Computed values

Q: What does PBEsol give for a phosphorus dopant on an oxygen site (site 7 of 8) in MgZn7O8 (P3m1) (1 in 24)?
A: The cell length a is 3.252 Å, the lattice constant c is 21.08 Å, the doped-site bond distance d_avg, averaged over the 4 nearest neighbours is 2.258 Å and the volume change per atom is 2.346 %.

Q: What does rev-vdW-DF2 give for Bi substituting for Te (site 2 of 5) in Ge2InSbTe5 (P3m1) (5% Bi)?
A: The cell length a is 4.248 Å, the lattice constant c is 17.10 Å, the doped-site bond distance d_avg, averaged over the 3 nearest neighbours is 2.873 Å and the volume change per atom is -0.296 %.

Task: estimate the PBEsol result for a zinc dopant on an aluminum site (site 1 of 3) in GaAlN2 (Cm) (1 in 9).
Answer: cell length a 11.57 Å, unit-cell edge length b 3.154 Å, lattice constant c 7.481 Å, doped-site bond distance d_avg, averaged over the 4 nearest neighbours 2.005 Å and volume change per atom 0.730 %

Task: estimate the PBE+D3(BJ) result for a tin dopant on a bismuth site in BiVSe4 (P-6m2) (1 in 4).
Answer: cell length a 3.498 Å, lattice constant c 12.92 Å, doped-site bond distance d_avg, averaged over the 6 nearest neighbours 2.770 Å and volume change per atom -0.828 %